formula, case, method, remark, result
"hydrogenated amorphous silicon carbonitride (a-SiCN:H, 39 at.% H, Si36N22C28H54 cell)", "reaction Si-H + HBr → Si-Br + H2 of one molecule with one Si-H bond, at one 1.49 Å bond picked for a low product, with the attacked Si bonded to 1 H and 3 N, and the leaving H to 1 Si, with the molecule beside it, before it reacts", r2SCAN+rVV10, the glass is a bond-switching model, Bader atomic charge Q of the attacked silicon centre 2.98 e; QTAIM charge of the leaving H atom -0.62 e; QTAIM charge of the molecule's Br atom -0.30 e; AIM charge on the hydrogen atom being transferred 0.23 e
low-k organosilicate glass (SiCOH) with a 1:1 CH3:Si ratio (Si22C22O33H66 supercell), "reaction Si-O + HCl → Si-Cl + H-O of one molecule with one Si-O bond, at one 1.64 Å bond picked for a low transition state, with the attacked Si bonded to O at 1.62, O at 1.64, O at 1.65 and C at 1.84 Å, and the leaving O to 2 Si at an angle of 127° to the bond, before the molecule comes", r2SCAN+rVV10, the glass is a bond-switching model, Bader atomic charge Q of the attacked silicon centre 3.14 e; QTAIM charge of the leaving O atom -1.64 e
hydrogen-free a-SiOC containing 9 at.% carbon (Si42C10O64 cell), "reaction Si-O + H2 → Si-H + H-O of one molecule with one Si-O bond, activated complex for one scissile bond of 1.7 Å, chosen for a low-energy TS, Si under attack linked to 3 O and 1 C, leaving-group O linked to 2 Si at 125° to that bond", r2SCAN+rVV10, the glass is a bond-switching model, Bader atomic charge Q of the attacked silicon centre 3.04 e; QTAIM charge of the leaving O atom -1.51 e; partial charge (Bader) on the attacking H of the molecule -0.50 e; AIM charge on the hydrogen atom being transferred 0.46 e
amorphous Si2N2O, "reaction Si-N + NH3 → Si-NH2 + H-N of one molecule with one Si-N bond, at one 1.87 Å bond picked for a low product, with the attacked Si bonded to 1 O and 3 N, and the leaving N to 3 Si at angles of 89° and 153° to the bond, with the molecule beside it, before it reacts", r2SCAN+rVV10, a learned potential made the glass, Bader atomic charge Q of the attacked silicon centre 3.12 e; QTAIM charge of the leaving N atom -2.26 e; QTAIM charge of the molecule's N atom -1.42 e; AIM charge on the hydrogen atom being transferred 0.45 e
organosilicate glass (SiCOH) with 25% of the bridging O atoms replaced by CH2 (Si32C16O48H32 supercell), "reaction Si-O + H2O → Si-OH + H-O of one molecule with one Si-O bond, activated complex for one scissile bond of 1.63 Å, chosen for a low-energy TS, Si under attack linked to 3 O and 1 C, leaving-group O linked to 2 Si at 138° to that bond", r2SCAN+rVV10, the glass is a bond-switching model; the highest of 2 saddles, Bader atomic charge Q of the attacked silicon centre 3.12 e; QTAIM charge of the leaving O atom -1.48 e; QTAIM charge of the molecule's O atom -1.43 e; AIM charge on the hydrogen atom being transferred 0.66 e
porous organosilica glass (SiCOH) with Me/Si = 2/3 (simulation cell: Si27C18O45H54), "reaction Si-O + HCl → Si-Cl + H-O of one molecule with one Si-O bond, once the molecule has reacted with one 1.64 Å bond chosen for a low TS, where the attacked Si had bonds to 3 O and 1 C, and the leaving O to 2 Si with a bond angle of 133°", r2SCAN+rVV10, the glass is a bond-switching model, Bader atomic charge Q of the attacked silicon centre 3.08 e; QTAIM charge of the leaving O atom -1.47 e; QTAIM charge of the molecule's Cl atom -0.77 e; AIM charge on the hydrogen atom being transferred 0.64 e
hydrogenated amorphous silicon-carbon alloy (a-SiC:H) with 42 at.% H (model composition Si40C44H60), "reaction Si-Si + H2O → Si-OH + H-Si of one molecule with one Si-Si bond, at one 2.4 Å bond picked as typical, with the attacked Si bonded to 1 H, 1 C and 2 Si, and the leaving Si to 3 C and 1 Si at angles of 89°, 111° and 119° to the bond, in the product", r2SCAN+rVV10, the glass is a bond-switching model, Bader atomic charge Q of the attacked silicon centre 1.93 e; QTAIM charge of the leaving Si atom 2.74 e; QTAIM charge of the molecule's O atom -1.45 e; AIM charge on the hydrogen atom being transferred -0.70 e
amorphous Si44N62H26 (a model of SiN:H at 20 at.% H concentration), "reaction Si-H + CH3OH → Si-OCH3 + H2 of one molecule with one Si-H bond, at one 1.48 Å bond picked as typical, with the attacked Si bonded to 1 H and 3 N, and the leaving H to 1 Si, before the molecule comes", r2SCAN+rVV10, the glass is a bond-switching model, Bader atomic charge Q of the attacked silicon centre 2.97 e; QTAIM charge of the leaving H atom -0.68 e
fluorinated silicate glass (SiOF) containing 7 at.% F (Si36F8O68 cell), "reaction Si-O + HCl → Si-Cl + H-O of one molecule with one Si-O bond, in the activated complex formed at one typical bond 1.6 Å long, with 3 O and 1 F around the attacked silicon and 2 Si around the outgoing oxygen at 136° to the bond", r2SCAN+rVV10, the glass is a bond-switching model; the highest of 2 saddles, Bader atomic charge Q of the attacked silicon centre 3.24 e; QTAIM charge of the leaving O atom -1.54 e; QTAIM charge of the molecule's Cl atom -0.70 e; AIM charge on the hydrogen atom being transferred 0.64 e
"BPSG (Si28B6P4O75 model, Si:B:P = 14:3:2)", "reaction Si-O + HF → Si-F + H-O of one molecule with one Si-O bond, at one 1.61 Å bond picked for a low product, with the attacked Si bonded to 4 O, and the leaving O to 1 B and 1 Si at an angle of 130° to the bond, with the molecule beside it, before it reacts", r2SCAN+rVV10, the glass is a bond-switching model, Bader atomic charge Q of the attacked silicon centre 3.25 e; QTAIM charge of the leaving O atom -1.62 e; QTAIM charge of the molecule's F atom -0.80 e; AIM charge on the hydrogen atom being transferred 0.76 e
silicon-rich hydrogenated amorphous silicon nitride (SiN:H) with 13% H (modelled as Si52N56H16), "reaction Si-H + HF → Si-F + H2 of one molecule with one Si-H bond, at one 1.47 Å bond picked for a low transition state, with the attacked Si bonded to 1 H and 3 N, and the leaving H to 1 Si, in the product", r2SCAN+rVV10, the glass is a bond-switching model, Bader atomic charge Q of the attacked silicon centre 3.16 e; QTAIM charge of the molecule's F atom -0.87 e
amorphous SiOCN with 11% H (modelled as Si40O40N18C10H14), "reaction Si-N + H2 → Si-H + H-N of one molecule with one Si-N bond, at one 1.73 Å bond picked as typical, with the attacked Si bonded to 2 O, 1 N and 1 C, and the leaving N to 3 Si at angles of 116° and 118° to the bond, at the transition state", r2SCAN+rVV10, the glass is a bond-switching model; the attacked bond doesn't fully break, Bader atomic charge Q of the attacked silicon centre 3.06 e; QTAIM charge of the leaving N atom -2.13 e; partial charge (Bader) on the attacking H of the molecule -0.59 e; AIM charge on the hydrogen atom being transferred 0.42 e
"amorphous SiBCN (hydrogen content 8 at.%, cell composition Si28B24N54C8H10)", "reaction Si-C + HF → Si-F + H-C of one molecule with one Si-C bond, at one 1.82 Å bond picked for a low transition state, with the attacked Si bonded to 3 N and 1 C, and the leaving C to 1 B and 2 Si at angles of 106° and 133° to the bond, in the product", r2SCAN+rVV10, the glass is a bond-switching model; other bonds change too; the attacked bond doesn't fully break, Bader atomic charge Q of the attacked silicon centre 3.10 e; QTAIM charge of the leaving C atom -2.06 e; QTAIM charge of the molecule's F atom -0.88 e; AIM charge on the hydrogen atom being transferred 0.08 e
a-Si:H with C_H = 10 at.% (simulation cell: H12Si108), "reaction Si-Si + HF → Si-F + H-Si of one molecule with one Si-Si bond, at one 2.36 Å bond picked as typical, with the attacked Si bonded to 4 Si, and the leaving Si to 4 Si at angles of 88°, 102° and 111° to the bond, in the product", r2SCAN+rVV10, a learned potential made the glass; other bonds change too, Bader atomic charge Q of the attacked silicon centre 1.02 e; QTAIM charge of the leaving Si atom 0.42 e; QTAIM charge of the molecule's F atom -0.90 e; AIM charge on the hydrogen atom being transferred -0.65 e
amorphous SiO2 network averaging 1/6 OH group per Si atom (model stoichiometry Si36O75H6), "reaction Si-O + NH3 → Si-NH2 + H-O of one molecule with one Si-O bond, product of attack on a representative 1.61 Å Si–O bond, attacked Si initially coordinated by 4 O, leaving O by 2 Si at 156° to that bond", r2SCAN+rVV10, the glass is a bond-switching model, Bader atomic charge Q of the attacked silicon centre 3.23 e; QTAIM charge of the leaving O atom -1.48 e; QTAIM charge of the molecule's N atom -1.65 e; AIM charge on the hydrogen atom being transferred 0.65 e
amorphous-phase SiO2, "reaction Si-O + HCl → Si-Cl + H-O of one molecule with one Si-O bond, one 1.62 Å bond screened for a low transition-state energy, first shell of attacked Si: 4 O, of leaving O: 2 Si at 128° from the bond, before the molecule is introduced", r2SCAN+rVV10, a learned potential made the glass, Bader atomic charge Q of the attacked silicon centre 3.26 e; QTAIM charge of the leaving O atom -1.62 e
methyl-terminated OSG (SiCOH) with Me/Si ≈ 0.33 (Si30C10O55H30 cell), "reaction Si-O + H2O → Si-OH + H-O of one molecule with one Si-O bond, activated complex for one scissile bond (1.62 Å, chosen for a low TS), attacked Si center bound to 4 O, leaving-group O to 2 Si at 122° to the scissile bond", r2SCAN+rVV10, the glass is a bond-switching model, Bader atomic charge Q of the attacked silicon centre 3.26 e; QTAIM charge of the leaving O atom -1.56 e; QTAIM charge of the molecule's O atom -1.38 e; AIM charge on the hydrogen atom being transferred 0.66 e